Calculations on a free-standing [100] NW (diameter 0.46 nm) of RhSi (P213) (6 atoms per unit cell, composition Rh3Si3, T = 300 K, transport along the wire axis) with PBEsol + non-self-consistent spin-orbit coupling on rescaled r2SCAN geometries (remark: not checked against measurements; partly reconstructed from the ideal cut) yield a G_ball of 3.00 G₀, a ballistic conductance per unit area of 1.42 ×10¹⁵ S/m², a ballistic G/A as a fraction of the bulk value of 14.9 and a σ/σ_bulk in the constant relaxation time approximation with τ = τ_bulk of 29.0.
Calculations on a free-standing [0001] NW (diameter 0.44 nm) of TaN (P-6m2) (4 atoms per unit cell, composition Ta2N2, T = 300 K, transport along the wire axis) with r²SCAN (remark: not checked against measurements; magnetic here, unlike the bulk, perhaps spuriously) yield a ballistic-limit conductance (chemical potential shift Δμ = -0.2 eV) of 1.23 G₀, a ballistic-limit conductance (chemical potential shift Δμ = -0.1 eV) of 1.49 G₀, a ballistic-limit conductance (chemical potential shift Δμ = +0.1 eV) of 2.09 G₀ and a ballistic-limit conductance (chemical potential shift Δμ = +0.2 eV) of 1.80 G₀.